Calculated properties

| crystal | symmetry | case | theory | substitution energy [eV] |
|---|---|---|---|---|
| ZnLiPS₄ | I4̄ | Ge_P center, 1-in-5 replacement | MACE-MPA-0+D3(BJ) (machine-learned potential) | 0.30 |